First-principles data

Crystal  System  Functional  Ionization energy [eV]
HfS8Sn3  freestanding sheet, biaxially strained in plane by +2%  DFT-PBEsol  6.86
MoS4W  freestanding sheet, biaxially strained in plane by +1.5%  DFT-PBEsol  5.81
BiSb3Se4Te2  sheet  DFT-PBEsol  5.63
IO3  freestanding sheet  DFT-PBEsol  8.08